First-principles data

r2SCAN+rVV10 gives the band of the O-H stretch of hydrogen-bonded OH bonded to Si and Ta (one mode per cell) at the reacting site before the step Ta-O-H* + HfCl4 → Ta-O-HfCl3* + HCl (earlier: TaCl5 binds at O-H and loses Cl as HCl, then H2O replaces the grafted group's Cl with OH, releasing HCl (four times)) on α-cristobalite SiO2(101) with 4.9 single silanols per nm² (1.6 nm² cell) a bond length averaged over the stretching bonds of 0.969 Å, a Cartesian interatomic force constant along the bond of 45.8 eV/Å² and a HB length (H...O) of 2.04 Å.